Computed values

Crystal	Space group	System	Method	Remark	B0 [GPa]	measured
Rb4SnS4	P-43m	on the lattice of Cs4SnS4	PBEsol	-	6	-
C14 Laves phase CaLi2	P63/mmc	-	PBEsol	-	16	-
NaCl-type GaAs	-	-	LDA	-	87	GaAs (F-43m): bulk modulus 75.3 GPa (293 K)
Ag1 In1 Li2	Fm3̄m, #225	-	LDA	-	59	-
Al1 Fe2 O6 Sb1	R3, #146	-	PET-OMat-S (machine-learned potential)	-	172	-
Ge2 Pb1 Si1	P3m1, #156	-	LDA	-	62	-
Mo5 N8 W3	P6̄m2, #187	-	MACE-MPA-0 (machine-learned potential)	-	449	-
Al3 As2 P1	Imm2, #44	with the lattice vectors of Ga₃PAs₂	PET-OMat-S (machine-learned potential)	-	69	-
wurtzite InSb	-	-	r2SCAN	-	41	InSb (zincblende, F-43m): bulk modulus 48 GPa (low-temperature limit)
Mg1 Te2 Zn1	P4/mmm, #123	-	PBE	-	49	-
Al1 Ga3 P3 Sb1	Pmm2, #25	-	PET-MAD-S 1.6 (machine-learned potential)	-	70	-
N12 Ta5 W5	P321, #150	-	MACE-MPA-0 (machine-learned potential)	-	253	-
In4Sb3P	P-43m	-	PBEsol	-	47	-
C1 Ge4 Si3 Sn2	R3m, #160	-	PET-OMAD-S (machine-learned potential)	-	75	-
InGa2As3	P63mc	-	PBE	-	55	-
Zn2Cd2HgSe5	P3m1	-	PET-MAD-S 1.6 (machine-learned potential)	-	51	-
perovskite SrMoO₃	Pm3̄m, #221	-	r2SCAN	-	200	-
YSc2GaN4	P4/mmm	-	LDA	-	201	-
Al1 O6 Sc2 Ti1	R32, #155	-	MACE-MPA-0 (machine-learned potential)	-	148	-
Co1 Mn1 Pr1	Ima2, #46	-	MACE-MPA-0 (machine-learned potential)	doubtful: it relaxed to a cell whose proportions differ from the given one's by over 8%	76	-
AlB2-type TiB₂	P6/mmm, #191	-	PET-OMat-S (machine-learned potential)	-	248	bulk modulus 237 GPa
Al1 Ga1 S3	R3̄c, #167	-	MACE-MPA-0 (machine-learned potential)	-	72	-
Cu1 Ge1 H12 N2 O6	P1̄, #2	-	SevenNet-0+D3(BJ) (machine-learned potential)	doubtful: it relaxed to a cell whose proportions differ from the given one's by over 8%	49	-
Ge1 Hf1 O8 Si1 Zr1	Imm2, #44	-	SevenNet-0 (machine-learned potential)	-	219	-